Calculated properties

KAgPuBr5 (space group #15)
functional: r2SCAN+U
magnetisation: 0.20 T

BaPtBi2 (space group Cmcm)
functional: r2SCAN+rVV10
reflectance (450 nm): 44 %
reflectance (550 nm): 45 %
reflectance (633 nm): 48 %
reflectance (650 nm): 48 %

BaAgAu (space group #187)
functional: r²SCAN
electrons per atom (filled shells, Ba 5p): 6.0
band centre from the Fermi level (filled shells, Ba 5p): -14.17 eV
electrons per atom (filled shells, Ag 4d): 9.9
band centre from the Fermi level (filled shells, Ag 4d): -4.96 eV
electrons per atom (filled shells, Au 5d): 9.8
band centre from the Fermi level (filled shells, Au 5d): -4.48 eV

CuZnSe2 (space group #8)
functional: r²SCAN
mean Bader basin volume (Cu): 14.5 Å³
mean Bader basin volume (Zn): 14.5 Å³
mean Bader basin volume (Se): 28.4 Å³

Ru2As3 (space group #12)
functional: r²SCAN
mean Bader basin volume (Ru): 15.4 Å³
mean Bader basin volume (As): 17.2 Å³

AcNiPuS4 (space group #2)
functional: r2SCAN shifted to the HSE06 gap
refractive index at long wavelengths: 3.19
electronic permittivity: 10.2
refractive index at 589 nm: 3.07
birefringence at long wavelengths: 0.479
birefringence at 589 nm: 1.984
onset of direct absorption at 1 per μm: 1.31 eV

Ta4Ru5Zn (space group P4/mmm)
functional: r²SCAN
net moment: 0.11 μB per atom

Zr3Zn2Al3 (space group #63)
functional: r²SCAN
states at the Fermi level per eV per atom of its element (Zr 4d): 0.78
states at the Fermi level per eV per atom of its element (Zn 3d): 0.017
states at the Fermi level per eV per atom of its element (Al 3p): 0.14

Sr2ZnGe3 (space group #194)
functional: r²SCAN
interband ε2 (3 eV): 20
interband ε2 (5 eV): 5.7

RbPbNbS4 (space group #11)
functional: r2SCAN + spin-orbit coupling
r2SCAN gap with the coupling: 2.25 eV

C8H5Br2NO4 (space group #14)
functional: r2SCAN+rVV10
energy of formation: -0.14 eV per atom

1:2 ordered perovskite barium magnesium tantalate
functional: r²SCAN
hole mass (in the ab plane): 2.1 m_e
hole mass (along c): 2.2 m_e

Ca2Mg3Au2Ga (space group Cm)
functional: r²SCAN
shear modulus: 20.4 GPa
Young's modulus: 54.0 GPa
Poisson ratio: 0.32
density: 5.64 g/cm³
hydrostatic bulk modulus: 49.5 GPa
universal anisotropy index: 2.5

Rh2TaSi (space group #63)
functional: r²SCAN
energy of formation: -0.77 eV per atom

C12H13Fe2NO6S2 (space group #2)
functional: r2SCAN+rVV10
field gradient Vzz (N): -12.0 ×10²¹ V/m²
field gradient's asymmetry (N): 0.03
quadrupole coupling size (N): 5.93 MHz
highest NQR line (N): 4.49 MHz

Na2Ce3Br8 (space group P1)
functional: r2SCAN+U
nearest neighbours (Na–Br): 2.87 Å
nearest neighbours (Ce–Br): 3.01 Å